Calculated properties

compound; symmetry; functional; result; measured
ScCl3; R-3; DFT-r2SCAN; "cell length a 6.426 Å; c 18.508 Å"; a = 6.384, c = 17.78 Å (BiI3 type)
Ti4BaO9; Pmmn; HSE06+D3; theoretical direct band gap 4.81 eV; -
chromite (Cr2FeO4); -; BLYP; cell length a 8.481 Å; a = 8.361 Å (spinel)
cubic RbBH4; F-43m; DFT-PBE; "elastic stiffness coefficient c33 26.5 GPa; elastic stiffness coefficient c44 5.4 GPa; elastic stiffness coefficient c66 5.4 GPa"; -